r2SCAN predicts that the C_Al–Oᵢ pair in alpha-aluminum oxide [R3̄c] (charge -1, C1 symmetry, local vibrational mode: the 3rd highest of 3) (remark: its lab check passed, but had no case like this) has a harmonic vibrational wavenumber of 947 cm^-1, an ω_harm (¹²C → ¹³C at the defect's C) of 939 cm^-1 and a harmonic LVM frequency with the defect's ¹⁶O replaced by ¹⁸O of 938 cm^-1. HSE06 at r²SCAN's lattice predicts that Nᵢ in zinc(II) oxide (charge 0, Cs symmetry, local vibrational mode: the 2nd highest of 3, an asymmetric Zn-N-Zn stretch) (remark: its lab check passed, but had no case like this) has a harmonic vibrational wavenumber of 691 cm^-1. PBEsol at r²SCAN's lattice gives the P_Si–Oᵢ pair in β-silicon nitride (charge -1, Cs symmetry, local vibrational mode: the highest of 2 found about its light atoms, mainly a stretch of P-O) (remark: may lie within the host's longitudinal optical band) a harmonic vibrational wavenumber of 1138 cm^-1. r²SCAN+rVV10 gives the band of the bend of SiH bonded to three C (10 modes per cell) at the reacting site before the step Si-H* + MoO2Cl2 → Si-MoO2Cl* + HCl on (0001)-oriented SiC (4H polytype) with one hydrogen atom bonded to each uppermost silicon atom (cell area 1.0 nm²) a harmonic band position averaged over modes with intensities as weights of 782 cm^-1 and a ν̃_harm with H replaced by ²H of 579 cm^-1.